B3LYP-D4/C-PCM run on second transition state in the aqueous cleavage of the Si-Si bond of SiHF2-SiH3 (a cluster model of silicon) by OH⁻, 3 further explicit waters, etchant at 1 mol/L, associative path; at this point: Si-Si breaks finished: distance between the central Si and the leaving Si = 3.040 Å, imaginary frequency (absolute value) = 122 cm⁻¹
B3LYP-D4/C-PCM run on second intermediate in the aqueous cleavage of the Si-Si bond of Si(SiH3)2(OH)-SiH3 (a cluster model of silicon) by HO2⁻ (keeping its O-O bond), 3 further explicit waters, etchant at 1 mol/L, associative path; at this point: with the bond broken and a new group on the center finished: distance between the central Si and the leaving Si = 4.162 Å
B3LYP-D4/C-PCM run on the second transition state in the aqueous cleavage of the Si-Si bond of Si(OH)3-SiH3 (a cluster model of silicon) by water (helped by NH3), 3 further explicit waters, etchant at 1 mol/L, associative path; at this point: Si-Si breaks finished: distance between the central Si and the leaving Si = 2.992 Å, imaginary frequency (absolute value) = 146 cm⁻¹
B3LYP-D4/C-PCM run on second transition state in the aqueous oxidation of the Si-Si bond of Si(SiH3)(OH)2-SiH3 (a cluster model of silicon) by H2O2, 3 further explicit waters, etchant at 1 mol/L, multistep oxidation; at this point: H transfer finished: distance between the central Si and the leaving Si = 2.370 Å, imaginary frequency (absolute value) = 335 cm⁻¹
B3LYP-D4/C-PCM run on third transition state in the aqueous cleavage of the Si-Si bond of Si(SiH3)F2-SiH3 (a cluster model of silicon) by H2F3⁻, 3 further explicit waters, etchant at 1 mol/L, associative path; at this point: Si-F forms and 3 H transfers finished: distance between the central Si and the leaving Si = 4.776 Å, imaginary frequency (absolute value) = 761 cm⁻¹, bond-forming Si–F distance = 2.623 Å, entering group–reaction centre–leaving group angle = 118 deg
B3LYP-D4/C-PCM run on first transition state in the aqueous oxidation of the Si-Si bond of SiH(SiH3)(OH)-SiH3 (a cluster model of silicon) by peracetic acid, 3 further explicit waters, etchant at 1 mol/L, multistep oxidation; at this point: Si-O forms and 2 H transfers finished: distance between the central Si and the leaving Si = 2.370 Å, imaginary frequency (absolute value) = 512 cm⁻¹, bond-forming Si–O distance = 2.041 Å, entering group–reaction centre–leaving group angle = 89 deg
ωB97X-D3(BJ) run on gas-phase silylation SiHCl3 + SiHCl3 → Si2Cl6 + H2 finished: Si-Si distance (new bond in the first product) = 2.31 Å, Si-Si Mayer bond order (new bond in the first product) = 0.90, q_Hirshfeld(Si) at the reaction site in the first product = 0.24 e, length of the new H-H bond in the second product = 0.76 Å, Mayer bond order between the two newly bonded H atoms of the second product = 1.00
B3LYP-D4/C-PCM run on intermediate in the aqueous cleavage of the Si-Si bond of Si(SiH3)(OH)2-SiH3 (a cluster model of silicon) by HF with HCl, 3 further explicit waters, etchant at 1 mol/L, its parts already together, associative path; at this point: adduct finished: distance between the central Si and the leaving Si = 2.456 Å, internuclear separation R(Si–F) of the new bond = 1.777 Å, angle of the new bond relative to the bond to the leaving group = 178 deg
B3LYP-D4/C-PCM run on second intermediate in the aqueous cleavage of the Si-Si bond of Si(OSiH3)3-SiH3 (a cluster model of silicon under its native oxide) by HF2⁻, 3 further explicit waters, etchant at 1 mol/L, associative path; at this point: with the bond broken and a new group on the center finished: distance between the central Si and the leaving Si = 4.084 Å, internuclear separation R(Si–F) of the new bond = 1.608 Å, angle of the new bond relative to the bond to the leaving group = 167 deg
B3LYP-D4/C-PCM run on first transition state in the aqueous cleavage of the Si-Si bond of SiH-Si under the dimer of a nine-atom cage cut from Si(100) and capped with H (a cluster model of silicon) by HF2⁻, 3 further explicit waters, etchant at 1 mol/L, direct path with no adduct; at this point: Si-F forms and Si-Si breaks finished: distance between the central Si and the leaving Si = 3.436 Å, imaginary frequency (absolute value) = 38 cm⁻¹, bond-forming Si–F distance = 1.667 Å, entering group–reaction centre–leaving group angle = 74 deg
ωB97X-D3(BJ) run on reactant-side complex (gas-phase oxidative addition, W(CO)5 + Si2H6 → W(SiH3)2(CO)5), singlet finished: length of the Si-Si bond cleaved in the reaction = 2.32 Å, Mayer BO for the Si-Si bond that undergoes cleavage = 0.94, bond distance d_W–Si of the shorter bond created by the reaction = 2.74 Å, W–Si bond order (Mayer) for the shorter of the bonds formed in the reaction = 0.43, W–Si distance for the longer bond formed in the reaction = 4.00 Å, tungsten–silicon Mayer bond order for the longer bond formed during the reaction = 0.00
B3LYP-D4/C-PCM run on the third transition state in the aqueous cleavage of the Si-Si bond of SiH(SiH3)(OH)-SiH3 (a cluster model of silicon) by OH⁻, 3 further explicit waters, etchant at 1 mol/L, associative path; at this point: H transfer finished: distance between the central Si and the leaving Si = 4.065 Å, imaginary frequency (absolute value) = 1065 cm⁻¹
B3LYP-D4/C-PCM run on the first transition state in the aqueous oxidation of the Si-Si bond of SiF-Si across the dimer of a nine-atom cage cut from Si(100) and capped with H (a cluster model of silicon) by H2O2, 3 further explicit waters, etchant at 1 mol/L, multistep oxidation; at this point: Si-O forms and H transfer finished: distance between the central Si and the leaving Si = 2.394 Å, imaginary frequency (absolute value) = 499 cm⁻¹, bond-forming Si–O distance = 2.025 Å, entering group–reaction centre–leaving group angle = 83 deg
B3LYP-D4/C-PCM run on first transition state in the aqueous cleavage of the Si-Si bond of Si(OSiH3)2(SiH3)-SiH3 (a cluster model of silicon under its native oxide) by water, 3 further explicit waters, in pure water, direct path with no adduct; at this point: Si-O forms, Si-Si breaks and H transfer finished: distance between the central Si and the leaving Si = 3.305 Å, imaginary frequency (absolute value) = 524 cm⁻¹, bond-forming Si–O distance = 1.723 Å, entering group–reaction centre–leaving group angle = 175 deg
B3LYP-D4/C-PCM run on third transition state in the aqueous oxidation of the Si-Si bond of SiH2F-SiH3 (a cluster model of silicon) by HO2⁻, 3 further explicit waters, etchant at 1 mol/L, multistep oxidation; at this point: Si-O forms, Si-Si breaks and O-O breaks finished: distance between the central Si and the leaving Si = 2.471 Å, imaginary frequency (absolute value) = 400 cm⁻¹
B3LYP-D4/C-PCM run on the first transition state in the aqueous cleavage of the Si-Si bond of SiH2(OH)-SiH(SiH3)2 (a cluster model of silicon) by HF2⁻, 3 further explicit waters, etchant at 1 mol/L, associative path; at this point: Si-F forms finished: distance between the central Si and the leaving Si = 2.334 Å, imaginary frequency (absolute value) = 75 cm⁻¹, bond-forming Si–F distance = 2.371 Å, entering group–reaction centre–leaving group angle = 74 deg
B3LYP-D4/C-PCM run on first transition state in the aqueous cleavage of the Si-Si bond of SiH2(SiH3)-SiH3 (a cluster model of silicon) by NH3, 3 further explicit waters, etchant at 1 mol/L, direct path with no adduct; at this point: Si-N forms and Si-Si breaks finished: distance between the central Si and the leaving Si = 3.080 Å, imaginary frequency (absolute value) = 137 cm⁻¹, bond-forming Si–N distance = 1.858 Å, entering group–reaction centre–leaving group angle = 83 deg
B3LYP-D4/C-PCM run on second transition state in the aqueous cleavage of the Si-Si bond of SiH(OH)-SiH2 in the ring SiH(OH)(SiH2)3 (a cluster model of amorphous silicon) by HF, 3 further explicit waters, etchant at 1 mol/L, associative path; at this point: Si-Si breaks finished: distance between the central Si and the leaving Si = 3.010 Å, imaginary frequency (absolute value) = 111 cm⁻¹
B3LYP-D4/C-PCM run on the first transition state in the aqueous cleavage of the Si-Si bond of Si(SiH3)F2-SiH3 (a cluster model of silicon) by H3PO4, 3 further explicit waters, etchant at 1 mol/L, associative path; at this point: Si-O forms (remark: the vibrations don't confirm a saddle) finished: distance between the central Si and the leaving Si = 2.342 Å, bond-forming Si–O distance = 2.141 Å, entering group–reaction centre–leaving group angle = 81 deg
B3LYP-D4/C-PCM run on second intermediate in the aqueous cleavage of the Si-Si bond of SiH(SiH3)2-SiH3 (a cluster model of silicon) by water (helped by NH3), 3 further explicit waters, etchant at 1 mol/L, associative path; at this point: with the bond broken and a new group on the center finished: distance between the central Si and the leaving Si = 3.995 Å, internuclear separation R(Si–O) of the new bond = 1.674 Å, angle of the new bond relative to the bond to the leaving group = 53 deg
B3LYP-D4/C-PCM run on the third transition state in the aqueous cleavage of the Si-Si bond of Si(SiH3)(CH3)(OH)-SiH3 (a cluster model of silicon with carbon) by F⁻, 3 further explicit waters, etchant at 1 mol/L, associative path; at this point: H transfer finished: distance between the central Si and the leaving Si = 4.089 Å, imaginary frequency (absolute value) = 982 cm⁻¹
B3LYP-D4/C-PCM run on fourth transition state in the aqueous cleavage of the Si-Si bond of SiH2F-SiH3 (a cluster model of silicon) by HF2⁻, 3 further explicit waters, etchant at 1 mol/L, associative path; at this point: 2 H transfers finished: distance between the central Si and the leaving Si = 5.021 Å, imaginary frequency (absolute value) = 726 cm⁻¹
B3LYP-D4/C-PCM run on first intermediate in the aqueous oxidation of the Si-Si bond of Si(OSiH3)(SiH3)2-SiH3 (a cluster model of silicon under its native oxide) by HO2⁻, 3 further explicit waters, etchant at 1 mol/L, multistep oxidation; at this point: with the bond whole finished: distance between the central Si and the leaving Si = 2.344 Å
B3LYP-D4/C-PCM run on first transition state in the aqueous cleavage of the Si-Si bond of SiH2-SiH2 in the ring SiH2(SiH2)3 (a cluster model of amorphous silicon) by HF2⁻, 3 further explicit waters, etchant at 1 mol/L, associative path; at this point: Si-F forms finished: distance between the central Si and the leaving Si = 2.362 Å, imaginary frequency (absolute value) = 100 cm⁻¹, bond-forming Si–F distance = 2.184 Å, entering group–reaction centre–leaving group angle = 90 deg